{"formula": "Ag2 Al1 B1 Se1 Te3", "sg": "P1, triclinic", "xc": "DFT-LDA", "remark": "doubtful: it includes the strain energy of another functional's geometry", "ΔE_mix vs. I4̄ Ag₂AlBSe₄ and I4̄ Ag₂AlBTe₄ [meV/atom]": 9.246}